DFT results

r²SCAN run on W5Pt3 (space group Cmmm) finished: elastic constant (C11) = 411 GPa, elastic constant (C12) = 256 GPa, elastic constant (C13) = 299 GPa, elastic constant (C22) = 436 GPa, elastic constant (C23) = 247 GPa, elastic constant (C33) = 421 GPa
r²SCAN run on Ca3Al2Ge4 (space group C2/m, no. 12) finished: elastic constant (C46) = 8.2 GPa
r²SCAN+rVV10 run on C14H18F6N2O2 (space group P-1, no. 2) finished: elastic constant (C24) = -2.4 GPa, elastic constant (C25) = -2.5 GPa, elastic constant (C26) = 1.4 GPa, elastic constant (C34) = -3.0 GPa, elastic constant (C35) = -5.0 GPa, elastic constant (C36) = 4.3 GPa
r²SCAN run on VFeSi (space group Pnma) finished: elastic constant (C11) = 289 GPa, elastic constant (C12) = 173 GPa, elastic constant (C13) = 78.9 GPa, elastic constant (C22) = 212 GPa, elastic constant (C23) = 122 GPa, elastic constant (C33) = 300 GPa